Simulation summary

When Ge–N bond cleavage in GeF3-NHGe(OH)3 (a cluster model of the oxidized germanium nitride surface) by F⁻ in aqueous solution (explicit solvation by 3 further H2O, 1 mol dm⁻³ etchant, by an associative mechanism) is calculated with ωB97M-V/SMD//B3LYP-D4 (remark: this method missed its lab check), the electronic energy of the fourth transition state (Ge–N bond breaking) with respect to the isolated reactants is -138.4 kJ mol⁻¹ and the electronic energy of the post-reaction complex with respect to the separated reactants is -175.8 kJ mol⁻¹.